First-principles data

Compound  Space group  System  Method  Result
In4GaAlP6  P1, No. 1  neutral Va_{In} defect (site 2 of 4), pure-element reservoirs, 36-atom supercell  PET-MAD-S 1.6 (machine-learned potential)  formation energy 4.48 eV
CoNiSi4  I41/amd, No. 141  -  PBEsol  calculated band gap 0.00 eV